First-principles data

| formula | symmetry | system | theory | result | expt. |
|---|---|---|---|---|---|
| Cd5S2Se3 | #160 | under biaxial strain of +1% in the (0001) plane, other dimensions fixed | HSE06 | frequency of the lowest Γ-point optical mode (negative values denote imaginary frequencies) 27.43 cm^-1 | - |
| Ru5V2W | #42 | - | PBEsol | frequency of the lowest Γ-point optical mode (negative values denote imaginary frequencies) 81.94 cm^-1; EPC constant λ 0.795; electron mean free path at 300 K 2.560 nm | - |
| NbTiO4 | #119 | - | SevenNet-0 (machine-learned potential) | frequency of the lowest Γ-point optical mode (negative values denote imaginary frequencies) 79.07 cm^-1 | - |
| CuPt3 | #139 | constrained to the Co3Cu lattice | PBEsol | frequency of the lowest Γ-point optical mode (negative values denote imaginary frequencies) 185.0 cm^-1 | - |
| ZnCd3S3Te | #156 | under biaxial strain of +3% in the (0001) plane, other dimensions fixed | r2SCAN | frequency of the lowest Γ-point optical mode (negative values denote imaginary frequencies) 28.06 cm^-1 | - |
| SnZn2SiN4 | #82 | - | r2SCAN | frequency of the lowest Γ-point optical mode (negative values denote imaginary frequencies) 162.1 cm^-1; average lattice thermal conductivity at 300 K 40.53 W m⁻¹ K⁻¹; κ_L (⊥ c, 300 K) 40.47 W m⁻¹ K⁻¹; κ_ph ∥ c at 300 K 40.64 W m⁻¹ K⁻¹; κ_l,avg (300 K, no isotope scattering) 44.45 W m⁻¹ K⁻¹ | - |
| Mg2GeO4 | Fddd | - | PBEsol | frequency of the lowest Γ-point optical mode (negative values denote imaginary frequencies) 27.05 cm^-1; orientationally averaged electronic relative permittivity ε_r,∞ 3.353; isotropically averaged refractive index n(λ → ∞) 1.831 | Mg2GeO4 (spinel, Fd-3m): refractive index = 1.768 (at 589 nm) |
| GaAgAu2 | #139 | - | PBEsol | frequency of the lowest Γ-point optical mode (negative values denote imaginary frequencies) 49.53 cm^-1 | - |
| CuNa5SbAs | #160 | - | PBEsol | frequency of the lowest Γ-point optical mode (negative values denote imaginary frequencies) 43.37 cm^-1 | - |
| Pt5Ta | #65 | 2 GPa | EAM (force field) | frequency of the lowest Γ-point optical mode (negative values denote imaginary frequencies) 82.25 cm^-1 | - |
| Zr6C2O | #162 | - | PBEsol | frequency of the lowest Γ-point optical mode (negative values denote imaginary frequencies) 145.1 cm^-1 | - |
| Zn2AuCaSi | #107 | - | PBEsol | frequency of the lowest Γ-point optical mode (negative values denote imaginary frequencies) 83.56 cm^-1 | - |
| CdS | I4/m | - | PBEsol | frequency of the lowest Γ-point optical mode (negative values denote imaginary frequencies) 34.11 cm^-1 | - |
| InScZnO4 | R3m | - | PBEsol | frequency of the lowest Γ-point optical mode (negative values denote imaginary frequencies) 79.77 cm^-1; orientationally averaged electronic relative permittivity ε_r,∞ 4.650; isotropically averaged refractive index n(λ → ∞) 2.156 | - |
| W3V2 | #166 | - | HSE06 | frequency of the lowest Γ-point optical mode (negative values denote imaginary frequencies) 158.5 cm^-1 | - |
| PtV3Hf2 | #166 | -1.5% uniaxial strain parallel to [0001] | r2SCAN | frequency of the lowest Γ-point optical mode (negative values denote imaginary frequencies) 118.2 cm^-1 | - |
| Au4CaSb2 | #166 | - | PBEsol | frequency of the lowest Γ-point optical mode (negative values denote imaginary frequencies) -33.00 cm^-1 | - |
| tetragonal scheelite VBiO4 | #88 | +2% uniaxial strain parallel to [001] | r2SCAN | frequency of the lowest Γ-point optical mode (negative values denote imaginary frequencies) 45.00 cm^-1; orientationally averaged electronic relative permittivity ε_r,∞ 6.384; isotropically averaged refractive index n(λ → ∞) 2.527; extraordinary minus ordinary refractive index -0.208 | unstrained VBiO4 (phase not stated): refractive index = 2.45 (at 670 nm, mean index) |
| Pd4Mo | #166 | under biaxial strain of +1.5% in the (0001) plane, other dimensions fixed | r2SCAN | frequency of the lowest Γ-point optical mode (negative values denote imaginary frequencies) 52.41 cm^-1 | - |
| Sn2CdPbSb4 | #82 | -0.8% isotropic strain within the (001) plane | PET-OMat-S (machine-learned potential) | frequency of the lowest Γ-point optical mode (negative values denote imaginary frequencies) 20.67 cm^-1 | - |
| GaSnCu2P4 | #82 | - | MACE-MPA-0 (machine-learned potential) | frequency of the lowest Γ-point optical mode (negative values denote imaginary frequencies) 82.04 cm^-1 | - |
| TlLiNaSb | #160 | - | PET-OMat-S (machine-learned potential) | frequency of the lowest Γ-point optical mode (negative values denote imaginary frequencies) 74.20 cm^-1 | - |
| Co4Ni4AsP3 | I4mm | at 2.5 GPa | r2SCAN | frequency of the lowest Γ-point optical mode (negative values denote imaginary frequencies) 45.89 cm^-1 | - |
| ScCuS2 | #122 | - | r2SCAN | frequency of the lowest Γ-point optical mode (negative values denote imaginary frequencies) 65.35 cm^-1; orientationally averaged electronic relative permittivity ε_r,∞ 7.554; isotropically averaged refractive index n(λ → ∞) 2.748 | - |
| Mg2Zn3S2Se3 | R3m | - | r2SCAN | frequency of the lowest Γ-point optical mode (negative values denote imaginary frequencies) 34.59 cm^-1 | - |
| ZnCdSeTe | #156 | -4.5% isotropic strain within the (0001) plane | PET-MAD-S 1.6 (machine-learned potential) | frequency of the lowest Γ-point optical mode (negative values denote imaginary frequencies) 21.71 cm^-1 | - |
| trirutile Ta2ZnO6 | - | +3% axial strain along [001] at fixed cross-section | PBEsol | frequency of the lowest Γ-point optical mode (negative values denote imaginary frequencies) 23.99 cm^-1; orientationally averaged electronic relative permittivity ε_r,∞ 5.701; isotropically averaged refractive index n(λ → ∞) 2.388; extraordinary minus ordinary refractive index 0.088 | - |
| Ag2ZnSnTe4 | I-4 | +1.5% biaxial strain in the (001) plane | r2SCAN | frequency of the lowest Γ-point optical mode (negative values denote imaginary frequencies) 29.16 cm^-1 | - |
| Ga4SnSb2Se | I-42m | - | PBEsol | frequency of the lowest Γ-point optical mode (negative values denote imaginary frequencies) 49.95 cm^-1 | - |
| BaCaCu2P2 | P-3m1 | - | PET-MAD-S 1.6 (machine-learned potential) | frequency of the lowest Γ-point optical mode (negative values denote imaginary frequencies) 89.52 cm^-1 | - |
| Mg3Be2Se5 | #160 | - | r2SCAN | frequency of the lowest Γ-point optical mode (negative values denote imaginary frequencies) 34.11 cm^-1 | - |
| ZrSnSi2O7 | #5 | - | PBEsol | frequency of the lowest Γ-point optical mode (negative values denote imaginary frequencies) 47.72 cm^-1; orientationally averaged electronic relative permittivity ε_r,∞ 4.236; isotropically averaged refractive index n(λ → ∞) 2.058 | - |